Within r²SCAN on r²SCAN+rVV10 geometries, Fe in place of Ti paired with a vacancy of O at the 180° domain wall on (100) in tetragonal BaTiO3 (with a and b clamped to SrTiO3, charge +1, defect at (0.5, 0.5, 0.5) and (0, 0.5, 0.5) of the non-polar parent's cell, one defect per 65 Å² of wall) (remark: not checked against measurements; uncorrected for its images' field, which can attract the wall) is found to have a defect–wall interaction energy, with attraction counted as positive of 0.039 eV and an absolute value of the defect energy difference between the two domains of 0.001 eV.
Sc in place of Al paired with a vacancy of N at the 180° domain wall on (21-30) in wurtzite AlN (an IDB* with a kink every 2½ cells, whose step moves those kinks, charge +1, defect at (0.333, 0.667, 0) and (-0.333, 0.333, 0) of the non-polar parent's cell, one defect per 123 Å² of wall) was studied in r²SCAN on r²SCAN+rVV10 geometries (remark: not checked against measurements; uncorrected for its images' field, which can attract the wall), where its defect–wall interaction energy, with attraction counted as positive equals 0.345 eV and its absolute value of the defect energy difference between the two domains equals 0.000 eV.